First-principles data

[r²SCAN] ordered Sb2S0.5Se0.5Te2, 2D sheet, +2% uniaxial strain along the shortest lattice vector, other dimensions fixed: electron band mass = 0.13 m0
[PBEsol] CuPt8 (I4/mmm): B0 = 276 GPa
[PET-MAD-S 1.6 (machine-learned potential)] Zn3AuSr4 (Pmm2) (remark: without LO-TO splitting): ω_max(Γ) = 158 cm⁻¹
[HSE06+D3] CHBr3 (P63), 8 GPa: computed band-gap energy = 4.4 eV
[rSCAN] cubic TiS2 (Fd-3m), [001]–[110] shear strain: +3.38%: R(589 nm) = 42.78 %, 589 nm refractive index = 2.595, k (589 nm) = 2.284, 193 nm refractive index = 1.000, k (193 nm) = 1.796 [observed: unstrained TiS2 (P-3m1): refractive index 3.7]
[r²SCAN] Fe3B (I-42m) (remark: doubtful): V/N = 10 Å³ per atom
[PET-OMat-S (machine-learned potential)] AuHf3N (Pm-3m), ε_biax = +2% in the (110) plane, all other strains zero: E(ε) − E(0) = 15.57 meV atom⁻¹, average in-plane stress (tensile positive) = 6.996 GPa
[PBEsol] CoTiSi (Pnma), biaxial ε∥ = -2.4%, (001) plane: V/N = 12 Å³ per atom